Formula; Case; Theory; Remark; Fractional soft-mode contribution to ε_ion along a
perovskite (CaTiO3)_8 cell with 1 Ca missing and Nb occupying 2 of the Ti positions; most stable configuration found, fully relaxed, P1 symmetry, pseudocubic a ≤ b ≤ c; LDA; "the same calculation in r2SCAN+rVV10 missed its lab check; the perovskite cell's tilts and polarity may come from its cation order; the cell is polar, so this may be a frozen ferroelectric's response"; 0.10